First-principles data

Formula; Space group; System; Method; Remark; Result
BaRh2P2; I4/mmm; r2SCAN structure; HSE06 + Boltzmann transport with a constant mean free path; the same calculation in r2SCAN missed its lab check; "1/(e·abs(mean RH)) at 295 K 9.81 ×10²² cm⁻³; μH/λ at 295 K (mean free path λ in nm) 0.431 cm²/Vs"
L12 ScGa3; -; r2SCAN-relaxed structure; r2SCAN + SOC + Boltzmann transport with a constant mean free path; the same calculation in r2SCAN missed its lab check; "1/(e·abs(mean RH)) at 295 K 3.70 ×10²² cm⁻³; μH/λ at 295 K (mean free path λ in nm) 1.82 cm²/Vs"
Nb3Se4; P63/m; r2SCAN structure; HSE06 + Boltzmann transport with a constant mean free path; "the same calculation in r2SCAN missed its lab check; the mean Hall coefficient's sign depends on the scattering that is assumed; so anisotropic that a polycrystal's value can lie far from the mean; numerically unsure, as it hardly conducts in one direction"; 1/(e·abs(mean RH)) at 295 K 0.234 ×10²² cm⁻³
HfRhSn; P-62c; r2SCAN-relaxed structure; HSE06 + Boltzmann transport with a constant mean free path; "the same calculation in r2SCAN missed its lab check; so anisotropic that a polycrystal's value can lie far from the mean"; "1/(e·abs(mean RH)) at 295 K 0.452 ×10²² cm⁻³; μH/λ at 295 K (mean free path λ in nm) 3.65 cm²/Vs"
LuRh3B2; P6/mmm; r2SCAN-relaxed structure; r2SCAN + SOC + Boltzmann transport with a constant mean free path; "the same calculation in r2SCAN missed its lab check; may not be converged; so anisotropic that a polycrystal's value can lie far from the mean"; "1/(e·abs(mean RH)) at 295 K 4.36 ×10²² cm⁻³; μH/λ at 295 K (mean free path λ in nm) 1.13 cm²/Vs"
KHg2; Imma; crystal structure from r²SCAN, cell edges a, b, c in order of increasing length; HSE06 + Boltzmann transport with a constant mean free path; the same calculation in r2SCAN missed its lab check; "1/(e·abs(mean RH)) at 295 K 2.88 ×10²² cm⁻³; μH/λ at 295 K (mean free path λ in nm) 1.20 cm²/Vs"
Ga; Cmcm; structure optimized with r2SCAN, axes chosen so that b > c > a; PBEsol + Boltzmann transport with a constant mean free path; "the same calculation in r2SCAN missed its lab check; the lattice has imaginary phonons at 295 K in one or more functionals; the mean Hall coefficient's sign depends on the scattering that is assumed"; "1/(e·abs(mean RH)) at 295 K 54.7 ×10²² cm⁻³; μH/λ at 295 K (mean free path λ in nm) 0.168 cm²/Vs"
Nb2OsB2; P4/mnc; r2SCAN-relaxed structure; HSE06 + Boltzmann transport with a constant mean free path; the same calculation in r2SCAN missed its lab check; "1/(e·abs(mean RH)) at 295 K 3.78 ×10²² cm⁻³; μH/λ at 295 K (mean free path λ in nm) 0.834 cm²/Vs"
Bi7Cu4S12; C2/m; structure optimized with r2SCAN, axes chosen so that a > c > b; PBEsol + Boltzmann transport with a constant mean free path; "the same calculation in r2SCAN missed its lab check; so anisotropic that a polycrystal's value can lie far from the mean"; "1/(e·abs(mean RH)) at 295 K 0.118 ×10²² cm⁻³; μH/λ at 295 K (mean free path λ in nm) 7.24 cm²/Vs"
Pd5B2; C2/c; structure optimized with r2SCAN, axes chosen so that a > c > b; HSE06 + Boltzmann transport with a constant mean free path; the same calculation in r2SCAN missed its lab check; "1/(e·abs(mean RH)) at 295 K 6.14 ×10²² cm⁻³; μH/λ at 295 K (mean free path λ in nm) 0.670 cm²/Vs"
NbRhP; Pnma; r2SCAN-optimized geometry with lattice parameters b < a < c; LAK + Boltzmann transport with a constant mean free path; the same calculation in r2SCAN missed its lab check; "1/(e·abs(mean RH)) at 295 K 2.22 ×10²² cm⁻³; μH/λ at 295 K (mean free path λ in nm) 1.71 cm²/Vs"
In3Te4; R-3m; r2SCAN-relaxed structure; HSE06 + Boltzmann transport with a constant mean free path; "the same calculation in r2SCAN missed its lab check; without dispersion, so weakly bound layers or chains may lie too far apart; so anisotropic that a polycrystal's value can lie far from the mean"; "1/(e·abs(mean RH)) at 295 K 0.225 ×10²² cm⁻³; μH/λ at 295 K (mean free path λ in nm) 6.44 cm²/Vs"